DFT results

Calculations on a free-standing (110) film of 6 cation layers cut from rutile (P42/mnm) TiO2 (2×1 cell, bare, doped with 1 Mg for Ti and 1 O vacancy per 38 Å² cell, dopants in the second cation layer) with one-shot HSE06 on r2SCAN+rVV10 orbitals and geometries (remark: not checked against measurements; the k-mesh can miss a band edge) yield an ionisation energy (face near the dopants) of 7.52 eV and an ionisation energy (far face) of 8.28 eV.

Calculations on an H atom (neighbours Zn at 1.67 Å (which has 3 O), Zn at 1.76 Å (3 O); nearest O at 2.90 and 3.04 Å) at an O vacancy holding two H (charge +2; as one H on metal and a hydroxyl; the missing O was bonded to 4 Zn; nearest metals Zn at 1.9 Å, Zn at 1.9 Å, Zn at 2.3 Å, Zn at 2.9 Å and Zn at 3.1 Å) in amorphous GaZnO_x (Ga/Zn = 1/5) with HSE06 on r2SCAN geometries (remark: such values missed their lab check, which had only other elements; a learned potential made the glass) yield a quadrupole coupling C_Q of ²H of 0.048 MHz and a field-gradient asymmetry η of 0.69.